Al3PN4 (space group No. 156) | PBE (remark: doubtful) | average DOS within approximately ±0.4 eV of the Fermi level: 0.121 states/eV per atom